DFT results

rhombohedral GdGa3B4O12 in No. 155 by PBE+U => cell length a 9.575 Å, lattice parameter c 7.582 Å